Calculated properties

When the Ti₃Se₄(0001) surface (space group P6₃/m) (8.9 Å thin film) is calculated with SevenNet-l3i5 (machine-learned potential), the surface energy per unit area is 0.7 J/m^2.

We ran revPBE+D3(BJ) on the (110) surface of β-brass (CuZn) (space group Pm-3m) (10.5 Å film) (remark: doubtful: it includes the strain energy of another functional's geometry) and found that its surface energy per unit area is 2.2 J/m^2.

We ran DFT (PBEsol) on the MgSn₂O₅(001) surface (space group Cmcm) (5.1 Å thin film) and found that its surface energy per unit area is 1.9 J/m^2.

We ran DFT (PBEsol) on the (111) surface of NaPb3 (space group Pm-3m) (16.8 Å film) and found that its surface energy per unit area is 0.4 J/m^2.

We ran SevenNet-l3i5 (machine-learned potential) on the BaTaS₃(101̄0) surface (space group P6₃/mmc) (11.8 Å thin film) and found that its surface energy per unit area is 0.1 J/m^2.

When the Ga₂AlSb₃(100) surface (space group Imm2) (4.3 Å thin film) is calculated with PET-OMAD-S (machine-learned potential), the surface energy per unit area is 0.5 J/m^2.

When the (11-20) surface of Si3C (space group P3m1) (3.4 Å film) is calculated with PBE+D3(BJ) (remark: doubtful: it includes the strain energy of another functional's geometry), the surface energy per unit area is 0.8 J/m^2.

We ran DFT (PBE) on the Cs₂PdI₆(100) surface (space group I4/mmm) (9.2 Å thin film) and found that its surface energy per unit area is 0.1 J/m^2.

We ran RPBE on the Ti₂NbN₃(010) surface (space group Immm) (8.6 Å thin film) (remark: doubtful: it includes the strain energy of another functional's geometry) and found that its surface energy per unit area is 1.0 J/m^2.

When the (11-20) surface of wurtzite HgTe (space group P63mc) (11.5 Å film) is calculated with SevenNet-0 (machine-learned potential), the surface energy per unit area is 0.0 J/m^2.

When the PtNiAl₂(100) surface (space group I4/mmm) (8.3 Å thin film) is calculated with DFT (PBEsol), the surface energy per unit area is 1.5 J/m^2.

When the CsCl-type LiAg(110) surface (4.4 Å thin film) is calculated with PET-OMat-S (machine-learned potential), the surface energy per unit area is 0.6 J/m^2.

We ran DFT (PBEsol) on the CaMg₂Sb₂(0001) surface (space group P3̄m1) (14.9 Å thin film) and found that its surface energy per unit area is 0.6 J/m^2.

We ran DFT (LDA) on the LiSc₂Pt(110) surface (space group Fm3̄m) (6.9 Å thin film) (remark: doubtful: it includes the strain energy of another functional's geometry) and found that its surface energy per unit area is 1.5 J/m^2.

We ran DFT (PBEsol) on the Zn₃SSe₂(112̄0) surface (space group P3m1) (8.0 Å thin film) (remark: doubtful: it includes the strain energy of another functional's geometry) and found that its surface energy per unit area is 0.5 J/m^2.

When the Pt₂CuZn(110) surface (space group Fm3̄m) (4.2 Å thin film) is calculated with MACE-MPA-0 (machine-learned potential), the surface energy per unit area is 1.3 J/m^2.

We ran MACE-MPA-0 (machine-learned potential) on the ordered Zr₀.₅Ti₀.₅Si(100) surface (space group Pmn2₁) (5.6 Å thin film) and found that its surface energy per unit area is 1.9 J/m^2.

We ran revPBE+D3(BJ) on the ordered Ga₀.₅Al₀.₅P(010) surface (space group Pmc2₁) (13.3 Å thin film) (remark: doubtful: it includes the strain energy of another functional's geometry) and found that its surface energy per unit area is 1.2 J/m^2.

We ran DFT (r2SCAN) on the (010) surface of HfTiMo2C4 (space group C2/m) (6.2 Å film) (remark: doubtful: it includes the strain energy of another functional's geometry) and found that its surface energy per unit area is 3.1 J/m^2.

When the WGeSi(110) surface (space group I4mm) (18.4 Å thin film) is calculated with rev-vdW-DF2, the surface energy per unit area is 2.2 J/m^2.

When the Bi₂Sb₂Se₃Te₃(010) surface (space group Cm) (4.2 Å thin film) is calculated with PET-OMAD-S+D3(BJ) (machine-learned potential), the surface energy per unit area is 0.6 J/m^2.

When the Cd₂Hg₂ZnS₅(100) surface (space group Imm2) (8.1 Å thin film) is calculated with Stillinger-Weber (force field), the surface energy per unit area is 0.9 J/m^2.

We ran WC on the (001) surface of TlCl (space group Fm-3m) (13.1 Å film) (remark: doubtful: it includes the strain energy of another functional's geometry) and found that its surface energy per unit area is 0.1 J/m^2.

We ran SCAN on the MgGeN₂(112̄0) surface (space group P3m1) (9.6 Å thin film) (remark: doubtful: it includes the strain energy of another functional's geometry) and found that its surface energy per unit area is 1.3 J/m^2.